Calculated properties

With r2SCAN molecular dynamics, we obtain for one impact of a neutral 25 eV Ar atom on clean MgO(100) (0° (normal) incidence, 0.62 Å from O and 1.48 Å from Mg, both at zero depth, 0 K, depth below the topmost host atom, negative for positions above it) (remark: the total energy wasn't well conserved; one trajectory, not a mean) a total kinetic energy of the slab atoms after 1.2 fs of 0.00 eV, a total kinetic energy of the slab atoms after 7.1 fs of 0.00 eV, a total kinetic energy of the slab atoms after 13 fs of 0.01 eV, a total kinetic energy of the slab atoms after 19.1 fs of 0.20 eV, a total kinetic energy of the slab atoms after 26.1 fs of 4.13 eV and a total kinetic energy of the slab atoms after 42.1 fs of 9.35 eV.
Calculations on Au on Si's site next to interstitial Cr in diamond cubic Si [Fd-3m] (in its lowest form at each charge) with HSE06 hybrid DFT yield a relaxation volume in charge state -1 with the Fermi level at the valence band maximum of 10.6 Å3, a relaxation volume in charge state -1 with the Fermi level at the conduction band minimum of 13.5 Å3, a lower bound over defect orientations of the formation energy change per unit tensile biaxial strain in the (001) plane, charge -1, Fermi level at VBM of -129 meV/%, a biaxial strain coefficient of the defect formation energy ((001) plane, tensile positive), highest value over all orientations, charge state -1, Fermi energy at the valence-band edge of -58 meV/%, a rate of change of the formation energy with uniaxial-stress tensile strain along [110], q = -1, Fermi energy at the valence band edge, lowest value over orientations of -64 meV/% and a max ∂E$_{form}$/∂ε for [110] uniaxial stress, tension positive, maximum taken over orientations, charge state q = -1, ε$_F$ = VBM of 0 meV/%.
Calculations on the reaction Al(CH3)2Cl* → Al(CH3)2* + Cl* on Al-terminated Al3Ti(110) precovered with 10.0 Cl per nm² (1.4 nm² cell) with harmonic transition-state theory on optB88-vdW//rev-vdW-DF2 (remark: the same calculation in rev-vdW-DF2 missed its lab check on clean surfaces' barriers; the surface itself rearranges; counts from the reactant's rearranged layer; may include a further rebuilding of the surface; may be too fast, as any rise to the separated fragments isn't counted) yield a log10 γ (reaction probability per gas-phase collision with the surface, no blocking by the layer, 300 °C) of -30.3.
Calculations on the reaction Sn-O + HF → Sn-F + H-O of one molecule with one Sn-O bond in amorphous ZnSnO$_3$ network (for cleavage of one typical Sn–O bond of length 2.08 Å, Sn center bound to 6 O, departing O bound to 2 Zn and 2 Sn, angles at O of 100°, 102° and 129° to the bond) with PBE0-D3(BJ) on r2SCAN+rVV10 geometries (remark: the same calculation in r2SCAN+rVV10 missed its lab check on reaction energies; a learned potential made the glass; other bonds change too; the search is unsure in glasses with a metal; the molecule falls apart with no barrier; the attacked bond doesn't fully break; includes a lasting rearrangement of the glass) yield a reaction energy ΔE referenced to the isolated molecule and the bare glass, negative if favorable of 0.00 eV.
Calculations on EtOH adsorbed on InP(100)-(2×2), ending in P dimers with one H each (adsorbed as the whole molecule, 0.72 per square nanometre) with HSE06-D3//r2SCAN+rVV10 (remark: not checked against measurements) yield an adsorption energy E$_{ads}$ (negative = exothermic) of -0.58 eV.
With r2SCAN+rVV10, we obtain for a C atom (bonded to H and 2 C, and to Cu of the surface; one of 5 alike) of intact adsorbed aniline on adsorbate-free Cu(100) (surface coverage 0.99 nm⁻²) a C-H bond distance of 1.09 Å, a shortest C–C bond of 1.41 Å, a length of the longest carbon–carbon bond of 1.42 Å, a carbon–copper bond distance to the surface of 2.24 Å and a vertical position with respect to the top non-H surface atom prior to adsorption of 2.2 Å.
With r2SCAN meta-GGA, we obtain for Cl hopping between interstitial positions in α-quartz GeO$_2$ [P3$_1$21] (path: the lowest for long-range travel along one line, charge -1) (remark: a rival form or path lies close; not checked against measurements) a lowest principal component of the activation elastic dipole tensor, transition state minus the orientation average of the ground state (positive if the crystal expands) of -3.1 eV, a ΔP$_2$ (ΔP$_1$ ≤ ΔP$_2$ ≤ ΔP$_3$), principal values of the saddle-point elastic dipole minus the orientation-averaged ground-state dipole, positive = expansive of 1.2 eV and a ΔP$_{max}$, largest principal elastic dipole of the transition state after subtracting the orientation-averaged ground-state dipole (positive for dilatation of the crystal) of 3.0 eV.
Calculations on Hf$_{0.5}$Zr$_{0.5}$O$_2$ with the monoclinic P21/c structure, Zn acceptors on 3.12% of the cation sublattice, O-site vacancies (1.56%) providing charge compensation (epitaxially strained to the (111) plane of the polar phase at +2% biaxial strain, in its own lowest-energy orientation, single Zr$_{16}$Hf$_{15}$ZnO$_{63}$ SQS) with r2SCAN+rVV10 (remark: not checked against measurements) yield an energy relative to the polar o-phase (Pca2_1) film of -12.0 meV per formula unit.
Calculations on an ordered monolayer of the carboxylic acid C13H10O2 (R-COOH → RCOO* + ½ H2, R = biphenyl-4-yl) on bare Al(111) substrate with rev-vdW-DF2 (remark: this kind of calculation missed its lab check) yield a coverage Γ of lowest E per molecule (tested at 3.63, 4.15 and 4.84) of 4.84 molecules/nm².
Calculations on a free-standing (101) film of 6 cation layers cut from anatase (I41/amd) TiO2 (2×1 cell, bare, doped with 1 Ce for Ti per 39 Å² cell, dopants in the second cation layer) with r2SCAN+rVV10 (remark: this method missed its lab check) yield a Ce segregation energy from the middle of the slab, negative values favourable of -0.083 eV per Ce.
Calculations on a layer of atomic N on the ferromagnetic Co(0001) surface (4.2 N atoms/nm²) with BEEF-vdW on rescaled rev-vdW-DF2 geometries (remark: the same calculation in rev-vdW-DF2 missed its lab check on pure metals) yield an average N adsorption energy referenced to gaseous NH$_3$ less 3/2 H$_2$, negative if exothermic of 0.66 eV.
Calculations on a Co substitutional in diamond-cubic Ge [Fd$\bar{3}$m] (at the measured lattice, charge 0, spin 1/2, about C3v symmetry, nucleus: Ge with 4 Ge at 2.44 to 2.45 Å, 4.01 Å from the atom with the most spin, mean of 3 alike) with HSE06 hybrid DFT (remark: may be spin-contaminated; the isotropic part lacks core polarization) yield an a$_{iso}$(⁷³Ge) of -14.6 MHz and a uniaxial part (A∥ − A$_{iso}$)/2 of the Ge-73 hyperfine tensor of -0.96 MHz.